{"compound": "chalcopyrite CdGeP2", "system": "(110) face, 8.1 Å film", "method": "HSE06@PBE", "computed E_gap [eV]": 1.60, "experiment": "bulk CdGeP2 (I-42d): band gap = 1.8 eV (0 K)"}